Simulation summary

melt-quenched amorphous InGaZnO4 (quench rate 3 K/ps), In atom (with a share of the trapped electrons; neighbours O at 2.11, 2.21, 2.23 and 2.35 Å; nearest metal Zn at 2.58 Å; 2.5 Å from the defect) at interstitial H (charge -1; as a hydroxyl; nearest metals In at 2.5 Å, In at 2.5 Å, In at 2.7 Å, Zn at 2.8 Å and Zn at 2.8 Å) by LAK ΔSCF on r2SCAN geometries (remark: not checked against measurements; a learned potential made the glass; it may ionize in a larger cell; metals trap two of the electrons, and in HSE06 such forms are almost never as stable as charge +1; includes a lasting rearrangement of the glass; without the cell's charged background, about 0.2 eV higher per unit of positive charge) -> core-level In 3d binding-energy shift (relative to its element's mean in the defect-free film) -0.81 eV